DFT results

ordered Ge0.5Si0.5C in No. 25 / LDA / calculated E_gap 1.47 eV
cubic perovskite CsCdF3 in Pm-3m, -1% biaxial strain in the (001) plane / TPSS / calculated E_gap 3.69 eV